First-principles data

We ran optB86b-vdW on ordered K1.5Na0.5TeO3 in P-3, #147 (-1.2% (0001) biaxial strain) and found that its reciprocal of the direction-averaged inverse hole effective mass is 2.005 m₀.
When HgPbTe2 in R3m, #160 (+3.6% (0001) biaxial strain, out-of-plane dimension fixed) is calculated with PBE+D3(BJ), the reciprocal of the direction-averaged inverse hole effective mass is 0.434 m₀, the strain energy Es is 16.76 meV atom⁻¹ and the average in-plane normal stress (+ tensile, − compressive) is 1.916 GPa.
We ran PBE+D3(BJ) on InGa3Se2S2 in P3m1 and found that its reciprocal of the direction-averaged inverse hole effective mass is 0.276 m₀.
We ran r2SCAN meta-GGA on AlF3 in Pm-3m, #221 (remark: doubtful) and found that its reciprocal of the direction-averaged inverse hole effective mass is 2.586 m₀.
We ran r2SCAN meta-GGA on LaNaO6Sn2 in P4/mmm, #123 (remark: doubtful) and found that its reciprocal of the direction-averaged inverse hole effective mass is 1.846 m₀.
We ran DFT (PBE) on AsO7SbSi in P63, #173 (+2.4% (11-20) biaxial strain) and found that its reciprocal of the direction-averaged inverse hole effective mass is 3.001 m₀, its strain energy Es is 6.839 meV atom⁻¹ and its average in-plane normal stress (+ tensile, − compressive) is 3.427 GPa.
When ordered Ge0.5Si0.5O2 in Cmmm, #65 (pressurized to 8 GPa) is calculated with DFT (PBEsol), the reciprocal of the direction-averaged inverse hole effective mass is 1.250 m₀.
We ran PBE+D3(BJ) on 1T-HfS2 in P-3m1 and found that its reciprocal of the direction-averaged inverse hole effective mass is 0.655 m₀.
We ran TPSS on O5PbS2 in P21/c, #14 (+2% (001) biaxial strain) and found that its reciprocal of the direction-averaged inverse hole effective mass is 1.680 m₀.
We ran DFT-LDA on W4S3Se5 in Cm (+0.75% biaxial strain in the (100) plane) and found that its reciprocal of the direction-averaged inverse hole effective mass is 0.697 m₀.
When CsNbO6W in Imma, #74 (+1.5% (100) biaxial strain) is calculated with DFT (PBE), the reciprocal of the direction-averaged inverse hole effective mass is 1.702 m₀, the strain energy Es is 5.655 meV atom⁻¹ and the average in-plane normal stress (+ tensile, − compressive) is 3.711 GPa.
When ordered AlAs0.75Sb0.25 in Cm, #8 is calculated with DFT (PBEsol), the reciprocal of the direction-averaged inverse hole effective mass is 0.254 m₀, the isotropic shear modulus μ (Hill approximation) is 34.64 GPa and the Young's modulus E in the Hill approximation is 88.45 GPa.
When ordered Ba0.5Sr0.5ZrO3 in Pmm2, #25 is calculated with DFT (PBEsol) (remark: doubtful), the reciprocal of the direction-averaged inverse hole effective mass is 1.388 m₀.
When a two-dimensional crystal of Pt2S2Se4Ti (uniaxial strain εxx = +2%, x ∥ shortest lattice vector) is calculated with DFT-LDA, the reciprocal of the direction-averaged inverse hole effective mass is 0.353 m₀.
When AlGa2In3P6 in Cm, #8 is calculated with PBEsol+D3(BJ), the reciprocal of the direction-averaged inverse hole effective mass is 0.191 m₀.
We ran r2SCAN meta-GGA on O4SiTi in C2, #5 (remark: doubtful) and found that its reciprocal of the direction-averaged inverse hole effective mass is 1.711 m₀.